PW91 gives LiFe6Ga4 (R-3m, rhombohedral) (-4.5% equibiaxial strain in (0001)) a density of states within about 0.4 eV of the Fermi level of 0.573 states/eV per atom, a spin polarisation near the Fermi level of -18.86 % and a largest spin moment on one atom of 1.896 μB.
PBE gives NiAu (P4/mmm) (spins alternating (100) planes) (remark: doubtful) a density of states within about 0.4 eV of the Fermi level of 1.129 states/eV per atom.
PBE gives La5Si3 (P6_3/mcm, hexagonal) (same cell size and shape as La5Ge3) a density of states within about 0.4 eV of the Fermi level of 1.056 states/eV per atom.
PBEsol gives H2MnFeO4 (Pmc2_1, orthorhombic) (P = 4 GPa) a density of states within about 0.4 eV of the Fermi level of 0.411 states/eV per atom, a spin polarisation near the Fermi level of -36.04 % and a largest spin moment on one atom of 3.421 μB.
LDA gives ordered NiSi0.25Ge0.75 (Pmn2_1, orthorhombic) (under uniaxial strain of +3% in the [001] direction) a density of states within about 0.4 eV of the Fermi level of 0.309 states/eV per atom and an energy relative to the unstrained cell of 4.921 meV/atom.
PBE predicts that GaAl2H9 (P-3m1, trigonal) has a density of states within about 0.4 eV of the Fermi level of 0.040 states/eV per atom.
PBE predicts that Ta2NbCN2 (Imm2, orthorhombic) (+1% equibiaxial strain in (001)) has a density of states within about 0.4 eV of the Fermi level of 0.242 states/eV per atom, an energy relative to the unstrained cell of 4.061 meV/atom and a mean in-plane stress, positive in tension of 5.517 GPa.
PBE gives In4Al2N3P3 (Cm) (+6.75% shear strain between [010] and [100]) a density of states within about 0.4 eV of the Fermi level of 0.106 states/eV per atom, an energy relative to the unstrained cell of 9.046 meV/atom and a shear stress of 2.329 GPa.
WC predicts that Li2La2Ti3Se10 (I4/mmm, tetragonal) (P = 4 GPa) has a density of states within about 0.4 eV of the Fermi level of 0.195 states/eV per atom.
WC predicts that TiWCN (P3, trigonal) (P = 5 GPa) has a density of states within about 0.4 eV of the Fermi level of 0.349 states/eV per atom.
GFN1-xTB (tight binding) predicts that InB7P8 (Pmm2, orthorhombic) (P = 3 GPa) (remark: doubtful: it relaxed to a cell whose proportions differ from the given one's by over 8%) has a density of states within about 0.4 eV of the Fermi level of 0.107 states/eV per atom.
WC gives In6GaP5As2 (I4mm, tetragonal) (+2.4% biaxial strain in (001), no Poisson relaxation) (remark: doubtful: the average over energy may be far from the value at the Fermi level itself, and can even change the other way) a density of states within about 0.4 eV of the Fermi level of 0.460 states/eV per atom.
PBE gives Hf2Pt3Se10 (P-3m1, trigonal) a density of states within about 0.4 eV of the Fermi level of 0.167 states/eV per atom.
LDA predicts that MnPt2Ni9 (P-3m1, trigonal) has a density of states within about 0.4 eV of the Fermi level of 1.416 states/eV per atom, a spin polarisation near the Fermi level of -27.13 % and a largest spin moment on one atom of 3.136 μB.
PBE predicts that CeVO4 (I41/amd) (remark: doubtful) has a density of states within about 0.4 eV of the Fermi level of 0.763 states/eV per atom and a spin polarisation near the Fermi level of 85.35 %.
PBEsol predicts that LiV2O4 spinel has a density of states within about 0.4 eV of the Fermi level of 0.623 states/eV per atom, a spin polarisation near the Fermi level of 68.75 % and a largest spin moment on one atom of 0.996 μB.
PBEsol predicts that Re3MoO12 (P4/mmm, tetragonal) (remark: doubtful) has a density of states within about 0.4 eV of the Fermi level of 0.205 states/eV per atom.
PBE+D3(BJ) predicts that 1T'-molybdenum(IV) telluride (-2.4% equibiaxial strain in (001)) has a density of states within about 0.4 eV of the Fermi level of 0.348 states/eV per atom, an energy relative to the unstrained cell of 12.74 meV/atom and a mean in-plane stress, positive in tension of -3.210 GPa.
PBE+D3(BJ) predicts that CuS2 (Pa-3) (started as Pa-3) has a density of states within about 0.4 eV of the Fermi level of 0.472 states/eV per atom and an energy relative to the Pnnm structure of -1.87 meV/atom.
PBE gives ordered W0.5Mo0.5GeSi (Cm, monoclinic) (+2% equibiaxial strain in (001)) a density of states within about 0.4 eV of the Fermi level of 0.209 states/eV per atom.
PBE+D3(BJ) predicts that Hf3Ta2Se8Te2 (P3m1) (at 1 GPa) has a density of states within about 0.4 eV of the Fermi level of 0.385 states/eV per atom.
vdW-DF gives NiPtAg2Ru4 (P4/mmm, tetragonal) (same cell size and shape as NiPtAg2Cu4) a density of states within about 0.4 eV of the Fermi level of 1.284 states/eV per atom.
LDA predicts that C3Hf3N8 (Imm2) has a density of states within about 0.4 eV of the Fermi level of 0.121 states/eV per atom.
PBE predicts that ordered MoS1.5Te0.5 (Ima2, orthorhombic) has a density of states within about 0.4 eV of the Fermi level of 0.459 states/eV per atom.